DFT results

Calculations on YCrS3 (Pnma, #62) with hybrid DFT (HSE06) yield a theoretical min. direct gap of 1.34 eV. With hybrid DFT (HSE06), we obtain for TiGeF6 (P2_13, #198) a theoretical min. direct gap of 5.03 eV. Calculations on Sn2TaO6 (P2/c, #13) with r²SCAN+rVV10 yield a theoretical min. direct gap of 1.17 eV. Calculations on Sr2ZnCoO4 (Cmc2_1, #36) with r²SCAN+U yield a theoretical min. direct gap of 1.83 eV. Calculations on IrSe2 (P-3m1) with DFT (r2SCAN) yield a theoretical min. direct gap of 1.30 eV. With hybrid DFT (HSE06), we obtain for cesium telluride (I-42d, #122) a theoretical min. direct gap of 2.19 eV and a theoretical E_g^SOC of 1.98 eV. Experiment gives Cs2Te (Pnma) a band gap of 3.3 eV and a band gap of 3.2 eV (p-type). Calculations on CaAg2WS4 (P-1) with DFT (r2SCAN) yield a theoretical min. direct gap of 1.02 eV. Calculations on SrTiO2 (R-3m, #166) with r²SCAN+U yield a theoretical min. direct gap of 1.10 eV. Calculations on sodium orthoborate (P2_1/c, #14) with hybrid DFT (HSE06) yield a theoretical min. direct gap of 4.92 eV. With hybrid DFT (HSE06), we obtain for Mg2Sc3ZrON5 (Pm) a theoretical min. direct gap of 2.00 eV and a theoretical E_g^SOC of 2.00 eV. Calculations on Mg4HfN4 (Pnnm, #58) with r²SCAN+rVV10 yield a theoretical min. direct gap of 2.80 eV. Calculations on Zn3O2S (P1, #1) with r²SCAN+rVV10 yield a theoretical min. direct gap of 0.80 eV. With DFT (r2SCAN), we obtain for Ba3Zn2O5 (Fmm2, #42) a theoretical min. direct gap of 2.44 eV. With hybrid DFT (HSE06), we obtain for barium carbide (P4_2/mnm, #136) a theoretical min. direct gap of 3.44 eV. With r²SCAN+U+rVV10, we obtain for (H3O)FeO(AsF6)2 (Pnma, #62) a theoretical min. direct gap of 2.58 eV. Calculations on NiV2O5 (C2/c) with r²SCAN+U yield a theoretical min. direct gap of 1.29 eV.